With r2SCAN with spin–orbit coupling + Boltzmann transport with a constant mean free path, we obtain for NbSe3 (space group P21/m) (r2SCAN structure, axes b < a < c) (remark: the same calculation in r2SCAN missed its lab check; without dispersion, so weakly bound layers or chains may lie too far apart; so anisotropic that a polycrystal's value can lie far from the mean; numerically unsure, as it hardly conducts in one direction) a directional mean of the ordinary Hall coefficient for ω_cτ ≪ 1 at 295 K (R_H < 0 for electrons) of -65.3 ×10⁻¹⁰ m³/C.
With r2SCAN with spin–orbit coupling + Boltzmann transport with a constant relaxation time, we obtain for CsCl-type LiPd (r2SCAN structure) (remark: the same calculation in r2SCAN missed its lab check on Hall coefficients for a constant mean free path) a normal Hall coefficient at 295 K (low field, negative for n-type conduction) of -1.44 ×10⁻¹⁰ m³/C.
With HSE06 + Boltzmann transport with a constant mean free path, we obtain for cubic Ba4Bi3 (space group I-43d) (r2SCAN structure) (remark: the same calculation in r2SCAN missed its lab check; without dispersion, so weakly bound layers or chains may lie too far apart) a normal Hall coefficient at 295 K (low field, negative for n-type conduction) of 16.4 ×10⁻¹⁰ m³/C.
With r2SCAN with spin–orbit coupling + Boltzmann transport with a constant mean free path, we obtain for tetragonal YRu2Ge2 (space group I4/mmm) (r2SCAN structure) (remark: the same calculation in r2SCAN missed its lab check) a 295 K ordinary Hall coeff. (low field, B along a, − for electrons, + for holes) of 2.74 ×10⁻¹⁰ m³/C, a low-field ordinary Hall coefficient R_H at 295 K for B ∥ c of 0.510 ×10⁻¹⁰ m³/C and a directional mean of the ordinary Hall coefficient for ω_cτ ≪ 1 at 295 K (R_H < 0 for electrons) of 2.00 ×10⁻¹⁰ m³/C.